crystal  space group  system  theory  remark  result
Ag4NiTe4  P2_1/c, No. 14  -  r2SCAN+rVV10  -  calculated density 8.06 g/cm3; signed distance to the hull of all other phases (positive above) 57 meV atom⁻¹; cohesive energy of the solid 3.15 eV/atom; density of states at the Fermi level 0.22 per eV per atom
LuInGa2O6  Pbca, No. 61  -  r2SCAN  -  theoretical energy band gap 3.04 eV
FeInWO6  P312, No. 149  -  r2SCAN+U  -  modulus of elasticity in shear 79 GPa; elastic modulus 205 GPa
Zr3MoN6  Ibca, No. 73  -  r2SCAN  -  calculated density 6.03 g/cm3; signed distance to the hull of all other phases (positive above) 76 meV atom⁻¹; cohesive energy of the solid 6.46 eV/atom
Y3TiPd12 (211) surface  Im-3m, No. 229  -  r2SCAN  -  E_surf 1.74 J/m²
ScHg2Sn  I4/mmm, No. 139  -  r2SCAN+rVV10  -  modulus of elasticity in shear 26 GPa; elastic modulus 70 GPa
TiW2O7  P-1, No. 2  -  r2SCAN+U+rVV10  -  max. atomic moment 0.67 μ_B; magnetic polarization J 0.00 T; E(lowest non-FM order) − E(FM) -124 meV per magnetic atom
Zn2Ti3O8  P6_3mc, No. 186  -  r2SCAN  -  net magnetization 0.00 μ_B/atom
ScZr3N5  Pbam, No. 55  -  r2SCAN  -  calculated density 5.82 g/cm3; signed distance to the hull of all other phases (positive above) 60 meV atom⁻¹; cohesive energy of the solid 6.84 eV/atom
PbBr2  Fm-3m  (210) surface  r2SCAN  -  E_surf 0.16 J/m²
Zn3AlCrN4  Pmn2_1, No. 31  -  r2SCAN  -  calculated density 5.25 g/cm3; signed distance to the hull of all other phases (positive above) 76 meV atom⁻¹; cohesive energy of the solid 3.92 eV/atom; density of states at the Fermi level 0.13 per eV per atom
chalcopyrite AuInTe2  -  -  r2SCAN+rVV10  -  formation enthalpy -0.24 eV/atom
SmTc2Si2 (116) surface  I4/mmm, No. 139  -  r2SCAN  -  work function 4.03 eV
MnGeSi2N5  P2_1/m, No. 11  -  r2SCAN+rVV10  -  formation enthalpy -0.86 eV/atom
ZnBe2Si3N6  Pm, No. 6  -  a fit to the RPA's screening (on r2SCAN's bands)  -  inverse screening length 1.48 Å⁻¹
Sm4EuNi3C  P2_1/m, No. 11  -  r2SCAN  4f moments left out; the magnetic order is undecided  max. atomic moment 6.76 μ_B; magnetic polarization J 0.00 T; unsigned degree of spin polarisation at EF 0.00 %; E(lowest non-FM order) − E(FM) -1 meV per magnetic atom